First-principles data

With DFT-r2SCAN, we obtain for the 197Au Mössbauer spectrum of Bi2PdAuO6 [P21/c] an electric quadrupole splitting at the gold nucleus of -1.44 mm/s, a V_zz at the Au nucleus of -12.2 ×10²¹ V/m² and a quadrupole asymmetry parameter for gold of 0.86.
With r2SCAN with spin–orbit coupling, we obtain for intermetallic Ca2CoIr3 [R-3m] a m_L(Ir) with spins along the c direction of 0.020 Bohr magnetons.
With DFT-r2SCAN, we obtain for magnesium iridium germanide (MgIrGe) [Pnma] a V_zz at the Ir nucleus of 7.74 ×10²¹ V/m² and a quadrupole asymmetry parameter for iridium of 0.66.
With r2SCAN+rVV10, we obtain for barium gold tin arsenide (BaAuSn2As) [Cmcm] an absolute value of eQV_zz/h at the gold nucleus of 199 MHz and a highest Au NQR frequency of 106 MHz.
With r2SCAN+rVV10, we obtain for Ag2CdGeTe2Se2 [Fmm2] a root mean square displacement (RMSD) of Ag along the crystallographic a axis at 298 K of 0.238 Å, a b-axis RMS displacement of Ag at 298 K of 0.203 Å, a square root of the c-axis mean-square displacement (MSD) of Ag at 298 K of 0.216 Å, a root mean square displacement (RMSD) of Cd along the crystallographic a axis at 298 K of 0.167 Å, a b-axis RMS displacement of Cd at 298 K of 0.158 Å and a square root of the c-axis mean-square displacement (MSD) of Cd at 298 K of 0.182 Å.
With r2SCAN+U, we obtain for copper titanium oxide (Cu3TiO4) [Pnnm] an AFM–PM transition temperature T_N of 2.4 K, a MFA critical temperature T_c of 16 K and a Weiss temperature θ_W of 0.063 K.
With r2SCAN with spin–orbit coupling, we obtain for intermetallic Co4Ir3 [Immm] a magnetocrystalline anisotropy coefficient of 12.8 MJ/m³ and a magnetic anisotropy energy (MAE) of 1.8 meV per magnetic atom.
Calculations on magnesium ruthenium oxide (MgRu2O6) [P321] with DFT-r2SCAN yield a square root of the c-axis mean-square displacement (MSD) of Mg at 298 K of 0.075 Å, an rms thermal displacement of Mg atoms normal to the c axis at 298 K of 0.061 Å, a square root of the c-axis mean-square displacement (MSD) of Ru at 298 K of 0.049 Å, an rms thermal displacement of Ru atoms normal to the c axis at 298 K of 0.048 Å, a square root of the c-axis mean-square displacement (MSD) of O at 298 K of 0.068 Å and an rms thermal displacement of O atoms normal to the c axis at 298 K of 0.065 Å.
With DFT-r2SCAN, we obtain for intermetallic Sc4Ru3Ir [I4/mmm] a V_zz at the Ir nucleus of 1.95 ×10²¹ V/m² and a quadrupole asymmetry parameter for iridium of 0.00.
Calculations on the 193Ir Mössbauer spectrum of intermetallic MgRh2Ir [Imm2] with DFT-r2SCAN yield an electric quadrupole splitting at the iridium nucleus of 0.53 mm/s, a V_zz at the Ir nucleus of 3.20 ×10²¹ V/m² and a quadrupole asymmetry parameter for iridium of 0.68.
Calculations on silver copper fluoride (AgCuF3) [P4/mbm] with DFT-HSE06 yield a maximum absolute local magnetic moment on Cu (atomic-sphere integration) of 0.86 Bohr magnetons.
With r2SCAN+rVV10, we obtain for P-421c Pd4Se(100) on P-4m2 InGaP2(100) [zincblende (110)] an interface dipole of 0.48 eV.